Within LAK ΔSCF on r2SCAN geometries, a Zn atom (with a share of the trapped electrons; neighbours O at 2.03, 2.04, 2.09 and 2.26 Å; nearest metal In at 2.64 Å; 1.91 Å from the defect) at an O vacancy (charge 0; the missing O was bonded to 1 In, 1 Ga and 2 Zn; nearest metals In at 1.7 Å, Zn at 1.9 Å, Zn at 2.1 Å, Ga at 2.6 Å and In at 3.3 Å) in a-InGaZnO4 (remark: not checked against measurements; a learned potential made the glass) is found to have a Zn 2p chemical shift in binding energy, referenced to the average of all Zn sites in the defect-free film of -0.22 eV.